Calculated properties

Formula & System & Theory & Remark & Result \\
\hline
N_O in amorphous In-Ga oxide (In:Ga = 2:1) & on a threefold O site with Ga (1.92, 1.94 Å) and In (2.06 Å) neighbors in the defect-free host, Fermi energy at the conduction band edge, with respect to ½N$_{2}$ and ½O$_{2}$ & HISS & a learned potential made the glass; not checked against measurements, and a related check on crystals missed; a single hole may be bound too weakly; one site in one model & E$_{form}$, charge state 0 4.27 eV \\
Zr(MeCp) adsorbed on Si-terminated ZrSi2(021) (axes c < a < b) & - & RPBE//rev-vdW-DF2 & the same calculation in rev-vdW-DF2 missed its lab check & reaction energy of formation from solid zirconium, gaseous CH$_{4}$ and gaseous H$_{2}$ 4.67 eV \\
Mo$_{2}$N(001) slab (β phase, Mo/N termination) with MoO(OH)Cl$_{2}$ adsorbed & - & r2SCAN+rVV10//rev-vdW-DF2 & the same calculation in rev-vdW-DF2 missed its lab check & E$_{f}$ (vs. Mo(s), HCl(g), H$_{2}$O(g), H$_{2}$(g)) -6.26 eV \\
an interstitial O2 molecule in amorphous InGaZnO4 & at a site beside a void where it rests at charge 0 as a triplet O2 molecule, with O bonded to no metal, and O bonded to Zn at 2.46 Å, Fermi level at the conduction band minimum, against O2 gas & DFT-HSE06 & a learned potential made the glass; not checked against measurements, and a related check on crystals missed; without dispersion; one site in one model & E$_{form}$, charge state 0 1.30 eV; E$_{form}$, charge state -1 0.04 eV; E$_{form}$, charge state -2 -0.24 eV \\
interstitial F in amorphous In-Ga-Zn oxide (In:Ga:Zn = 1:2:1) & at a site where it rests at charge -1 as a fluoride ion, with F bonded to Zn at 2.05 Å, Zn at 2.14 Å, In at 2.38 Å, Fermi level at the conduction band minimum, against ½F2 & HSE06 (relaxed in HSE06) & a learned potential made the glass; not checked against measurements; one site in one model & E$_{form}$, charge state -1 -3.28 eV \\
CH3CH2C(O)CHCCC adsorbed on Ir(211) & - & optB88-vdW//rev-vdW-DF2 & the same calculation in rev-vdW-DF2 missed its lab check & formation energy relative to CH$_{4}$(g), H$_{2}$O(g) and H$_{2}$(g) 6.57 eV \\
Co(cyclo[CCHCHCHCH]) adsorbed on Co/Si-terminated CoSi(100) precovered with 13.7 Si per nm² & 1.17 nm² cell & RPBE//rev-vdW-DF2 & the same calculation in rev-vdW-DF2 missed its lab check on clean surfaces; the surface itself rearranges & reaction energy of formation from solid cobalt, gaseous CH$_{4}$ and gaseous H$_{2}$ 6.07 eV; ΔΔE_ads vs. clean surface (positive = weaker binding) -0.52 eV \\
oxygen interstitial (O_i) in a-In-Ga-Zn-O with In:Ga:Zn = 5:1:6 & at a site where it rests at charge 0 as a peroxide ion, with O bonded to Ga at 1.88 Å, In at 2.37 Å, and O bonded to Zn at 2.01 Å, Zn at 2.12 Å, In at 2.36 Å, Fermi level at the conduction band minimum, against ½O2 & DFT-HSE06 & a learned potential made the glass; not checked against measurements, and a related check on crystals missed; a single hole may be bound too weakly; one site in one model; includes a lasting rearrangement of the glass & E$_{form}$, charge state -1 0.35 eV \\
atomic H adsorbed on Si-terminated C49-TiSi2(021) (axes a < c < b) & - & optB88-vdW//rev-vdW-DF2 & the same calculation in rev-vdW-DF2 missed its lab check & H$_{2}$(g)-referenced formation energy -0.39 eV \\
Cl_i in a-In-Zn-O (In:Zn = 1:3) & mean over sites, E$_{F}$ = E$_{CBM}$, vs. ½Cl$_{2}$ & HISS & a learned potential made the glass; not checked against measurements & E$_{form}$, charge state -1 -0.79 eV \\
Mo(CH$_{3}$NCH$_{2}$) on the Mo/Si-terminated (110) surface of tetragonal MoSi$_{2}$ & - & rev-vdW-DF2 & this method missed its lab check & E$_{f}$ (vs. Mo(s), CH$_{4}$(g), NH$_{3}$(g), H$_{2}$(g)) 2.87 eV \\
RhH(PF$_{3}$)$_{3}$/Rh(111) adsorption system & - & rev-vdW-DF2 & this method missed its lab check & E$_{f}$ (vs. Rh(s), HF(g), PH$_{3}$(g), H$_{2}$(g)) -7.95 eV \\
CH3C(O)CHC(CH2)O adsorbed on Ru(10-11) & - & r2SCAN+rVV10//rev-vdW-DF2 & the same calculation in rev-vdW-DF2 missed its lab check & formation energy relative to CH$_{4}$(g), H$_{2}$O(g) and H$_{2}$(g) 3.43 eV \\
CH$_{3}$NHC/Ni(111) adsorption system & - & rev-vdW-DF2 & this method missed its lab check & formation energy relative to CH$_{4}$(g), NH$_{3}$(g) and H$_{2}$(g) 1.59 eV \\
SiCl$_{3}$/W(110) adsorption system & - & rev-vdW-DF2 & this method missed its lab check; some starts fell apart, so it may be short-lived & formation energy relative to HCl(g), SiH$_{4}$(g) and H$_{2}$(g) -4.44 eV \\
Ta(N(CH3)2)4(NH3) adsorbed on N-terminated ε-TaN(10-11) & - & r2SCAN+rVV10//rev-vdW-DF2 & the same calculation in rev-vdW-DF2 missed its lab check; some starts fell apart, so it may be short-lived & E$_{f}$ (vs. Ta(s), CH$_{4}$(g), NH$_{3}$(g), H$_{2}$(g)) 3.74 eV \\